DFT results

Task: estimate the r²SCAN result for a Ga atom (bonded to 4 O; 3.38 Å from the defect) at an O vacancy holding one H (charge +1; as H on metal; the missing O was bonded to 1 In, 1 Ga and 1 Zn; nearest metals In at 2.0 Å, Zn at 2.0 Å, Ga at 3.4 Å, In at 3.6 Å and Zn at 4.1 Å) in low-density a-InGaZnO4 model with ρ = 4.75 g·cm⁻³ (remark: such values missed their lab check; a learned potential made the glass).
Answer: quadrupole coupling C_Q of ⁷¹Ga -26.0 MHz and field-gradient asymmetry η 0.83

Q: What does LAK on r2SCAN geometries give for a Ga atom (bonded to 4 O; 2.69 Å from the defect) at interstitial H (charge -1; as a hydroxyl; nearest metals Zn at 2.4 Å, Ga at 2.5 Å, Zn at 2.6 Å, Ga at 2.7 Å and Zn at 2.7 Å) in amorphous In-Ga-Zn-O (In:Ga:Zn = 1:2:1) (remark: such values missed their lab check; a learned potential made the glass; it may ionize in a larger cell; metals trap two of the electrons, and in HSE06 such forms are almost never as stable as charge +1)?
A: The quadrupole coupling C_Q of ⁷¹Ga is -14.7 MHz.

Task: estimate the HSE06 on r2SCAN geometries result for a Ga atom (bonded to 5 O; 3.21 Å from the defect) at an O vacancy (charge +2; the missing O was bonded to 4 Ga; nearest metals Ga at 1.9 Å, Ga at 2.1 Å, Ga at 2.4 Å, Ga at 2.6 Å and Ga at 3.1 Å) in amorphous Ga2O3 (a-Ga2O3) (remark: such values missed their lab check; a learned potential made the glass).
Answer: quadrupole coupling C_Q of ⁷¹Ga -15.9 MHz

Task: estimate the LAK on r2SCAN geometries result for a Ga atom (bonded to 5 O; 2.38 Å from the defect) at interstitial H (charge +1; as a hydroxyl; nearest metals Ga at 2.4 Å, In at 2.7 Å, Ga at 2.8 Å, Ga at 3.0 Å and In at 3.2 Å) in amorphous In-Ga-O with In:Ga = 2:1 (remark: such values missed their lab check; a learned potential made the glass).
Answer: quadrupole coupling C_Q of ⁷¹Ga -22.3 MHz